Simulation summary

Crystal; Space group; Method; Result
SrBiBSe4; C2/m; r2SCAN+rVV10 shifted to the HSE06 gap; "refractive index at long wavelengths 2.80; electronic permittivity 7.86; refractive index at 589 nm 3.27; birefringence at long wavelengths 0.512; birefringence at 589 nm 0.996; onset of direct absorption at 1 per μm 2.26 eV"
RbLiTlCl3; P21/m; r2SCAN+rVV10 shifted to the HSE06 gap; "refractive index at long wavelengths 1.70; electronic permittivity 2.90; refractive index at 589 nm 1.74; birefringence at long wavelengths 0.033; birefringence at 589 nm 0.037; Abbe number 29"
KZnPuO₅; C2/c, No. 15; r2SCAN shifted to the HSE06 gap; "refractive index at long wavelengths 2.18; electronic permittivity 4.75; refractive index at 589 nm 2.35; birefringence at long wavelengths 0.032; birefringence at 589 nm 0.077; onset of direct absorption at 1 per μm 2.91 eV"
Na2PdSeS; Cmc21; r2SCAN shifted to the HSE06 gap; "refractive index at long wavelengths 2.52; electronic permittivity 6.37; refractive index at 589 nm 2.93; birefringence at long wavelengths 0.642; birefringence at 589 nm 0.957; onset of direct absorption at 1 per μm 2.38 eV"
Fr₂AgBiI₆; Fm3̄m, No. 225; r2SCAN+rVV10 shifted to the HSE06 gap; "refractive index at long wavelengths 2.45; electronic permittivity 6.01; refractive index at 589 nm 2.93; onset of direct absorption at 1 per μm 2.38 eV; calculated onset above band gap 0.99 eV; onset of direct absorption at 10 per μm 2.49 eV"
AgOF2; C2; r2SCAN+rVV10 shifted to the HSE06 gap; "refractive index at long wavelengths 1.74; electronic permittivity 3.01; refractive index at 589 nm 1.91; birefringence at long wavelengths 0.433; birefringence at 589 nm 0.639; onset of direct absorption at 1 per μm 2.55 eV"
RbNaAsS₃; C2/m, No. 12; r2SCAN+rVV10 shifted to the HSE06 gap; "refractive index at long wavelengths 2.06; electronic permittivity 4.26; refractive index at 589 nm 2.22; birefringence at long wavelengths 0.057; birefringence at 589 nm 0.234; onset of direct absorption at 1 per μm 2.57 eV"
Ca₂CoTiO₆; P2₁/c, No. 14; r2SCAN+U shifted to the HSE06 gap; "refractive index at long wavelengths 2.59; electronic permittivity 6.71; refractive index at 589 nm 2.97; birefringence at long wavelengths 0.025; birefringence at 589 nm 0.060; onset of direct absorption at 1 per μm 2.55 eV"